Simulation summary

Calculations on the O3 adsorption complex on clean Cu(111) (coverage 1.14 per nm², intact) with r²SCAN+rVV10 (remark: at best metastable, as a reacted form is lower in r2SCAN+rVV10) yield a deformation energy of the surface of 0.22 eV, a deformation energy of the adsorbate of 1.21 eV, an interaction energy of the deformed adsorbate and surface of -4.36 eV, a nonlocal dispersion term of the adsorption energy of -0.24 eV, a zero-point energy change on adsorption of 0.01 eV and a highest harmonic wavenumber of the adsorbate of 799 cm-1.
Calculations on 1,2,4-triazole adsorbed on amorphous Al2O3 with 7.2 OH per nm² (coverage 0.90 per nm², intact) with r²SCAN+rVV10 (remark: not checked against measurements; one small patch, and a learned potential made the glass; the surface is metastable, as it has a lower form) yield an adsorption energy (negative if bound) of -1.55 eV.
Calculations on H interstitial in amorphous In-Zn-O (In:Zn = 2:1) (charge -1, as a hydroxyl whose O is bonded to Zn at 1.90 Å, Zn at 2.18 Å, Zn at 2.30 Å, with the next O 2.11 Å from H) with r2SCAN meta-GGA (remark: a learned potential made the glass; this method's wavenumbers just missed their lab check) yield a harmonic O-H stretch wavenumber of 3600 cm-1, a O-H bond length of 0.972 Å and a Bader charge of H of 0.57 e.
With optB88-vdW//rev-vdW-DF2, we obtain for single-atom I adsorbate on the mixed Al+Ir termination of IrAl(110) (remark: the same calculation in rev-vdW-DF2 missed its lab check on binding energies) a harmonic free energy of adsorption at 10 Pa (200 °C) of -1.85 eV, a harmonic free energy of adsorption at 10 Pa (300 °C) of -1.65 eV and a harmonic free energy of adsorption at 10 Pa (400 °C) of -1.44 eV.
With r²SCAN+rVV10, we obtain for polar orthorhombic (Pca21) ZrO2 with Mn on 6.25% of the cation sites and compensating vacancies on 3.12% of the O sites (stress-free, one quasi-random Zr30Mn2O62 cell, uniform polarization reversal with the polar and spacer layers swapping roles) a volume per cation site (at the transition state) of 34.04 Å³ and a calculated band gap (at the transition state) of 2.3 eV.
With LAK on r²SCAN geometries, we obtain for an O atom (bonded to 2 Ga and 1 Zn; 3.31 Å from the defect) at interstitial H (charge -1; as H on metal; nearest metals Ga at 1.6 Å, Ga at 2.5 Å, Zn at 2.8 Å, Zn at 2.9 Å and Zn at 3.4 Å) in non-crystalline In–Ga–Zn oxide with [In]:[Ga]:[Zn] = 1:3:2 (remark: such values missed their lab check; a learned potential made the glass; usually not the lowest form at this charge; includes a lasting rearrangement of the glass) a quadrupole coupling C_Q of ¹⁷O of 4.39 MHz.
Calculations on the gas-phase reaction Mo(cyclo[CH2CHCHCHCHCHCH])(CO)2 + C6H5OH → MoH(cyclo[CH2CHCHCHCHCHCH])(OC6H5)(CO)2 (second reactant: a molecular model of a phenolic hydroxyl; surface modeled: an oxidised carbon mask, or a resist) with ωB97M-V//ωB97X-D3(BJ) (remark: not checked against measurements) yield an activation enthalpy at 298 K (from separated reactants, singlet path) of 2.7 kJ/mol.
Calculations on acetylacetone (enol) adsorbed on bare CoSi2(111), ending in a Si-Co-Si trilayer (coverage 0.91 per nm², intact) with rev-vdW-DF2 (remark: not checked against measurements) yield an adsorption energy (negative if bound) of -0.94 eV.